Computed values

Task: estimate the AM05 result for ScPb2NbO6 (Pmm2) (remark: doubtful).
Answer: hole mass (harmonic mean over directions) 0.605 m_e

Task: estimate the DFT (PBEsol) result for TaNbV2O10 (Pm).
Answer: hole mass (harmonic mean over directions) 2.388 m_e, shear modulus (Hill average) 47.17 GPa, Young's modulus (Hill average) 127.5 GPa, Poisson's ratio (Hill average) 0.351 and longitudinal speed of sound in a polycrystal 6.468 km/s

Q: What does DFT (PBEsol) give for Al2In5PAs6 (Imm2) (-0.5% (001) biaxial strain) (remark: doubtful: the gap is so narrow that the bands may be inverted)?
A: The hole mass (harmonic mean over directions) is 0.059 m_e.

Q: What does r2SCAN+D4 give for CdHgS2 (P-4m2)?
A: The hole mass (harmonic mean over directions) is 0.198 m_e.

Task: estimate the PBE+D3 result for ordered Sn0.75Si0.25C (P-43m) (+1.6% (001) biaxial strain).
Answer: hole mass (harmonic mean over directions) 0.515 m_e, energy relative to the unstrained cell 5.825 meV/atom and mean in-plane stress, positive in tension 3.866 GPa

Task: estimate the DFT (PBE) result for Zn2CdMgO4 (Amm2) (+1.2% (001) biaxial strain).
Answer: hole mass (harmonic mean over directions) 0.511 m_e, energy relative to the unstrained cell 1.992 meV/atom and mean in-plane stress, positive in tension 2.006 GPa

Task: estimate the PBE+U result for MgGeSi2O6 (R3).
Answer: hole mass (harmonic mean over directions) 1.614 m_e

Task: estimate the vdW-DF-C09 result for NbLi6AsO8 (P2) (uniaxial strain ε = +2% along [010]).
Answer: hole mass (harmonic mean over directions) 1.881 m_e, energy relative to the unstrained cell 1.612 meV/atom and uniaxial stress, positive in tension 2.798 GPa

Q: What does DFT-LDA give for La2YAlO6 (R-3)?
A: The hole mass (harmonic mean over directions) is 1.388 m_e, the shear modulus (Hill average) is 46.93 GPa, the Young's modulus (Hill average) is 128.8 GPa, the elastic constant C11 is 289.0 GPa and the elastic constant C12 is 134.6 GPa.

Q: What does RPBE give for Ga2BP3 (Imm2) (-1.5% biaxial strain in the (001) plane)?
A: The hole mass (harmonic mean over directions) is 0.252 m_e.

Q: What does r2SCAN meta-GGA give for ordered Ga1.5Al0.5O3 (R3)?
A: The hole mass (harmonic mean over directions) is 1.492 m_e, the shear modulus (Hill average) is 115.7 GPa, the Young's modulus (Hill average) is 299.0 GPa, the elastic constant C11 is 432.2 GPa and the elastic constant C12 is 182.4 GPa.

Q: What does rSCAN give for orthorhombic germanium monoselenide (+1.5% axial strain along [001] at fixed cross-section)?
A: The hole mass (harmonic mean over directions) is 1.039 m_e.

Task: estimate the AM05 result for Na3BN2 (P21/c).
Answer: hole mass (harmonic mean over directions) 3.251 m_e

Q: What does mBJ give for Ta2LuScO8 (P2)?
A: The hole mass (harmonic mean over directions) is 2.362 m_e.

Q: What does GFN1-xTB (tight binding) give for a sheet of ordered MoS0.5Se1.5 (biaxial strain ε∥ = +0.8%)?
A: The hole mass (harmonic mean over directions) is 1.729 m_e, the energy relative to the unstrained cell is 1.239 meV/atom and the mean in-plane stress, positive in tension is 0.759 N/m.

Q: What does DFT (PBE) give for ordered In0.5Ga0.5N (Cm)?
A: The hole mass (harmonic mean over directions) is 0.193 m_e.

Q: What does revPBE+D3(BJ) give for CuPt-type In0.5Ga0.5P?
A: The hole mass (harmonic mean over directions) is 0.194 m_e.

Task: estimate the rev-vdW-DF2 result for ordered Sn0.5Ge0.5O (Cmc21).
Answer: hole mass (harmonic mean over directions) 1.008 m_e

Q: What does r2SCAN meta-GGA give for Zr4O7S (Pmm2)?
A: The hole mass (harmonic mean over directions) is 1.194 m_e.

Task: estimate the PBE+D2 result for Al4Se3S (P3m1).
Answer: hole mass (harmonic mean over directions) 0.462 m_e

Task: estimate the DFT-LDA result for ilmenite magnesium metastannate (2.5 GPa).
Answer: hole mass (harmonic mean over directions) 1.906 m_e

Q: What does DFT (PBEsol) give for orthorhombic chromium orthovanadate (Cmcm) (remark: not the ground state; doubtful)?
A: The hole mass (harmonic mean over directions) is 1.726 m_e.

Task: estimate the MS2 result for hexagonal boron nitride (shear strain of +1.8% between the [1-100] and [11-20] directions) (remark: doubtful).
Answer: hole mass (harmonic mean over directions) 0.999 m_e

Task: estimate the DFT (PBE) result for WSnS5 (C2) (remark: doubtful: the gap is so narrow that the bands may be inverted).
Answer: hole mass (harmonic mean over directions) 0.248 m_e